Calculated properties

We ran r2SCAN + SOC on BiAl2Se4 in P4/nnc and found that its undoped conductivity over relaxation time (900 K) is 0.00013 ×10¹⁸ per Ω m s.
When hole-type charge carriers in RbCdZrF7 in Cmcm is calculated with HSE06 + SOC (remark: The holes are so heavy that they may hop rather than move in bands, which the calculation assumes), the highest power factor over relaxation time (300 K) is 5.2 ×10¹⁰ W/(m K² s), the highest power factor over relaxation time (600 K) is 3.2 ×10¹⁰ W/(m K² s) and the highest power factor over relaxation time (900 K) is 2.5 ×10¹⁰ W/(m K² s).
We ran r2SCAN + SOC on electrons in BiInTe3 in P21/m (remark: The undoped crystal's own electrons and holes change the coefficient by 10 μV/K or more up to 10¹⁸ per cm³ at 300 K, up to 10¹⁹ at 600 K and up to 10²⁰ at 900 K, and the second set's often at heavier doping and lower temperature too. Those values hang on the gap, and on giving electrons and holes the same relaxation time. r2SCAN usually makes a gap too narrow. HSE06 gives these bands a gap of 0.24 eV) and found that its Seebeck coefficient at 300 K (doping 1e+18 per cm³) is -164 μV/K, its Seebeck coefficient at 300 K (doping 1e+19 per cm³) is -196 μV/K and its Seebeck coefficient at 300 K (doping 1e+20 per cm³) is -62 μV/K.
When Sr2Bi2O5 in P21/m is calculated with DFT (r2SCAN), the rms displacement along one axis at 298 K (Sr) is 0.092 Å, the rms displacement along one axis at 298 K (Bi) is 0.093 Å and the rms displacement along one axis at 298 K (O) is 0.114 Å.
When Sr2NdTaO6 in P21/c is calculated with DFT (r2SCAN), the rms displacement at 298 K (Sr, a) is 0.090 Å, the rms displacement at 298 K (Sr, b) is 0.088 Å, the rms displacement at 298 K (Sr, c) is 0.091 Å, the rms displacement at 298 K (Nd, a) is 0.071 Å, the rms displacement at 298 K (Nd, b) is 0.068 Å and the rms displacement at 298 K (Nd, c) is 0.073 Å.
We ran r2SCAN + SOC on hole-type charge carriers in gold(III) oxide in Fdd2 (remark: The undoped crystal's own electrons and holes change the coefficient by 10 μV/K or more up to 10¹⁸ per cm³ at 900 K, and the second set's often at heavier doping and lower temperature too. Those values hang on the gap, and on giving electrons and holes the same relaxation time. r2SCAN usually makes a gap too narrow. HSE06 gives these bands a gap of 2.47 eV) and found that its Seebeck coefficient at 900 K (doping 1e+18 per cm³) is 482 μV/K, its Seebeck coefficient at 900 K (doping 1e+19 per cm³) is 615 μV/K, its Seebeck coefficient at 900 K (doping 1e+20 per cm³) is 421 μV/K and its Seebeck coefficient at 900 K (doping 1e+21 per cm³) is 225 μV/K.
When Na3Sc2(BO3)3 in R-3c is calculated with DFT (r2SCAN) (remark: has imaginary modes), the most imaginary phonon frequency is -45 cm-1, the highest phonon frequency is 1428 cm-1 and the highest longitudinal phonon frequency at gamma is 1422 cm-1.
When electron carriers in Mg2AuAlSe4 in I-42m is calculated with HSE06 + SOC, the Seebeck coefficient at 900 K (doping 1e+18 per cm³) is -418 μV/K, the Seebeck coefficient at 900 K (doping 1e+19 per cm³) is -227 μV/K and the Seebeck coefficient at 900 K (doping 1e+20 per cm³) is -81 μV/K.
We ran DFT (r2SCAN) on ZnSiAsP in Cc and found that its largest longitudinal e is 0.14 C/m², its largest longitudinal d is 0.9 pC/N, its largest shear d is 1.9 pC/N, its size of hydrostatic d is 0.4 pC/N, its largest longitudinal g is 8.9 mV m/N and its largest thickness coupling k2 is 0.1 %.
We ran r2SCAN + SOC on hole-type charge carriers in SrCa(CO3)2 in Pmc2_1 and found that its Seebeck coefficient at 600 K (doping 1e+18 per cm³) is 800 μV/K, its Seebeck coefficient at 600 K (doping 1e+19 per cm³) is 602 μV/K, its Seebeck coefficient at 600 K (doping 1e+20 per cm³) is 403 μV/K and its Seebeck coefficient at 600 K (doping 1e+21 per cm³) is 205 μV/K.
We ran r2SCAN+U on double perovskite Ca2FeOsO6 in P2_1/c (at 600 K) and found that its frequency below which heat is carried (50%) is 76 cm-1 and its frequency below which heat is carried (90%) is 203 cm-1.
We ran r2SCAN + SOC on ordered In0.5Al0.5Te in I4/mcm (remark: The undoped crystal's own electrons and holes change the coefficient by 10 μV/K or more up to 10¹⁹ per cm³ at 300 K, up to 10¹⁹ at 600 K and up to 10²⁰ at 900 K, and the second set's often at heavier doping and lower temperature too. Those values hang on the gap, and on giving electrons and holes the same relaxation time. r2SCAN usually makes a gap too narrow. HSE06 gives these bands a gap of 0.18 eV) and found that its undoped conductivity over relaxation time (a, 300 K) is 0.55 ×10¹⁸ per Ω m s, its undoped conductivity over relaxation time (a, 600 K) is 2.4 ×10¹⁸ per Ω m s, its undoped conductivity over relaxation time (a, 900 K) is 5.0 ×10¹⁸ per Ω m s, its undoped conductivity over relaxation time (c, 300 K) is 0.23 ×10¹⁸ per Ω m s, its undoped conductivity over relaxation time (c, 600 K) is 1.3 ×10¹⁸ per Ω m s and its undoped conductivity over relaxation time (c, 900 K) is 3.3 ×10¹⁸ per Ω m s.
We ran DFT (r2SCAN) on cadmium metagermanate ilmenite (at 300 K) and found that its cubic forces at classical thermal displacements percent of harmonic is 13, its four phonon percent of heat carrying phonons scattering is 7 and its tunnelling percent of conductivity is 3.
We ran DFT (r2SCAN) on TaCo3 in R-3m (remark: without LO-TO splitting) and found that its highest zone-center phonon is 292 cm⁻¹.
When electron carriers in Ca4SnSe5 in C2/m is calculated with r2SCAN + SOC, the highest power factor over relaxation time (300 K) is 11 ×10¹⁰ W/(m K² s), the highest power factor over relaxation time (600 K) is 30 ×10¹⁰ W/(m K² s) and the highest power factor over relaxation time (900 K) is 49 ×10¹⁰ W/(m K² s).
When RbAgSe4 in P2_12_12_1 is calculated with r2SCAN+rVV10, the isochoric specific heat at 298 K is 0.284 J/(g K).